DFT results

When an O vacancy with added H and F near the interface of SiO2 on the polar faces of 4H-SiC (0.9 Å into the amorphous SiO2 from interface 1, the Si face, (0001), of 4H-SiC against SiO2) is calculated with HSE06 (remark: one site in one model; a metastable level; this method missed its lab check), the (+2/+1) charge transition level above the VBM of 4H-SiC is 2.30 eV.